{"compound": "Zn5S2Te3", "space_group": "I-4m2, tetragonal", "method": "PET-OMAD-S (machine-learned potential)", "E_form [eV per atom]": -0.53}
{"compound": "Ta2O5", "space_group": "Cmmm, orthorhombic", "system": "relaxed from Cmmm", "method": "PBEsol", "E_form [eV per atom]": -2.88, "lab value": "Ta2O5 (β): formation enthalpy = -489 kcal/mol (powder, 298.15 K, combustion bomb calorimetry)"}
{"compound": "YTiRuAg", "space_group": "P4mm, tetragonal", "method": "PET-MAD-S 1.6 (machine-learned potential)", "E_form [eV per atom]": -0.38}
{"compound": "Sr2SbCl", "space_group": "R-3m, rhombohedral", "method": "PBEsol", "calculated energy gap [eV]": 0.89}
{"compound": "SnPtS2Te2", "space_group": "P2/m", "system": "-3.6% uniaxial strain along [100], other dimensions held", "method": "HSE06+D3(BJ)", "density of states within about 0.2 eV of the Fermi energy [states/eV per atom]": 0.091}
{"compound": "thortveitite-type Sc2Si2O7", "system": "biaxial ε_∥ = -3%, (100) plane", "method": "HSE06", "calculated lowest direct band-gap energy E_dir [eV]": 6.763, "strain energy per atom [meV/atom]": 17.63, "⟨σ_∥⟩ (tension positive) [GPa]": -8.259}
{"compound": "InGa3BSb5", "space_group": "R3m, rhombohedral", "method": "MACE-MPA-0 (machine-learned potential)", "average volume per atom [A^3/atom]": 28.6}
{"compound": "In2AlAsSb2", "space_group": "P3m1", "system": "-1% biaxial strain in the (0001) plane", "method": "r2SCAN", "strain perpendicular to the (0001) plane [%]": 0.565}